First-principles data

Calculations on a Zn atom (bonded to 4 O; 3.94 Å from the defect) at an O vacancy holding one H (charge +1; as H on metal; the missing O was bonded to 2 In and 2 Zn; nearest metals Zn at 1.9 Å, In at 2.0 Å, Zn at 2.3 Å, In at 2.4 Å and Zn at 3.3 Å) in amorphous ternary oxide containing indium and zinc in a mole ratio of 1 to 2 with LAK on r2SCAN geometries (remark: such values missed their lab check; a learned potential made the glass; the sign means little, as η is near 1) yield a ⁶⁷Zn quadrupolar coupling constant C_Q of -11.6 MHz.
With r2SCAN, we obtain for a Zn atom (bonded to 4 O; 3.29 Å from the defect) at an O vacancy with one H 4.0 Å away (charge -1; as H on metal; the missing O was bonded to 4 Zn; the metals nearest to the vacant site are In at 1.9 Å, Zn at 2.0 Å, Zn at 2.0 Å, Zn at 2.0 Å and In at 3.2 Å) in amorphous ternary oxide containing indium and zinc in a mole ratio of 1 to 5 (remark: such values missed their lab check; a learned potential made the glass; it may ionize in a larger cell; metals trap two of the electrons, and in HSE06 such forms are almost never as stable as charge +1; the sign means little, as η is near 1) a ⁶⁷Zn quadrupolar coupling constant C_Q of 15.6 MHz and an electric field gradient asymmetry parameter of 0.96.
With LAK on r2SCAN geometries, we obtain for a Zn atom (bonded to 3 O and 1 H; to 5 O without the defect; 1.68 Å from the defect) at an O vacancy holding two H (charge 0; as two H on metals; the missing O was bonded to 1 Ga and 3 Zn; nearest metals Ga at 1.6 Å, Zn at 2.1 Å, Zn at 2.2 Å, Zn at 3.0 Å and Zn at 3.5 Å) in amorphous ternary oxide containing gallium and zinc in a mole ratio of 1 to 5 (remark: such values missed their lab check; a learned potential made the glass; includes a lasting rearrangement of the glass) a ⁶⁷Zn quadrupolar coupling constant C_Q of -23.7 MHz.